Ta3Sn (space group Pm-3n), (110) surface, ending in half a plane of Sn over Ta by r2SCAN -> surface energy 2.27 J/m2